DFT results

## Gd3NbO7 (010) on top of Sr2TiO4 (001)
r2SCAN+rVV10 results
interface separation energy: 1.05 J/m²
closest atomic contact across the interface: 2.22 Å
interface dipole barrier: 1.43 eV